Simulation summary

## an O vacancy near the interface of Al2O3 on Al0.25Ga0.75N(0001), 3.0 Å into the amorphous Al2O3 from interface 1, the Ga face, (0001), of Al0.25Ga0.75N against Al2O3, at a site bonded to 4 Al
TASK results
remark: one site in one model; shallow levels aren't counted; a lower structure may be missing
charge state with minimum formation energy at the Al0.25Ga0.75N VBM: 2 e
stable defect charge state at E_F = E_C of Al0.25Ga0.75N: 0.00 e